rMS-RPBEl predicts that Na2ScSbTe4 (P2/m, #10) has a formation energy from the elements of -0.87 eV/atom.
MS-PBEl predicts that MnAu4Mg3 (I4/mmm) (+0.75% biaxial strain in the (001) plane) has a magnetization M of 0.54 μ_B/atom.
PBEsol predicts that RhPt3 intermetallic (Pm-3m, #221) (-1.2% biaxial strain in the (001) plane) has a minimum optical phonon frequency ω_min at the Γ point (imaginary modes negative) of 129.8 cm^-1.
PBEsol predicts that RhCu7 intermetallic (P-6m2, #187) has a V/N of 12.9 Å³ per atom.
r²SCAN predicts that TaNbPd4 intermetallic (Cmmm, #65) (+1% biaxial strain in the (001) plane) has a V/N of 16.0 Å³ per atom.
r2SCAN+rVV10 gives V2ClI5 (Amm2) a magnetization M of 0.50 μ_B/atom.
mBEEF predicts that the platinum palladium phosphide PtPd3P (C2/m, #12) (+1% biaxial strain in the (001) plane) has a density of states within about 0.2 eV of the Fermi energy of 0.408 states/eV per atom, an energy difference ΔE with respect to the unstrained lattice of 3.465 meV per atom and a mean in-plane normal stress in the tension-positive convention of 3.401 GPa.
PBEsol predicts that the tin chromium sulfide Sn2Cr3S8 (C2/m, #12) has an avg. 1NN shell distance (S site) of 2.460 Å.
r²SCAN gives BaHfAs2O8 (P-3m1, #164) a harmonic average of the effective mass of holes over crystal directions of 1.977 mₑ and a median of the energy distribution of optical transitions of 10.34 eV.
PBEsol gives KMnVF6 (P312) (-1% biaxial strain in the (0001) plane) (remark: doubtful: the gap is so narrow that the bands may be crossed or inverted) a calculated band gap of 0.02 eV.
WC gives TaNbCo3Cu intermetallic (R3m, #160) a density of states within about 0.2 eV of the Fermi energy of 1.222 states/eV per atom.
PBEsol+DMFT predicts that the cobalt germanide Co5Ge3 (Cmmm, #65) (+2.4% biaxial strain in the (010) plane, other dimensions held) has a maximum long-time d-shell magnetic moment in the paramagnetic phase of 0.470 μB, a largest instantaneous d-shell magnetic moment of 1.462 μB and a mass enhancement m*/m of 1.689.
r2SCAN+rVV10 gives MnI3 (manganese triiodide) (P6_3/mcm, #193) (spins up-up-down-down) a magnetization M of 0.00 μ_B/atom.
PBEsol gives C24H56BiI9N4 (P-1, #2) (+3% uniaxial strain along [010], other dimensions held) (remark: doubtful) an electron effective mass m* of 4.23 mₑ.
PBEsol+DMFT gives the niobium boride Nb2B3 (Cmcm, #63) a maximum long-time d-shell magnetic moment in the paramagnetic phase of 0.090 μB, a largest instantaneous d-shell magnetic moment of 1.683 μB and a mass enhancement m*/m of 1.063.
r²SCAN predicts that BaMg2LaFe intermetallic (P4/mmm, #123) (Pmmm order) has a lattice parameter c of 5.399 Å, a theoretical density of 4.469 g/cm^3 and a mean nearest-neighbour (NN) spacing of 2.776 Å.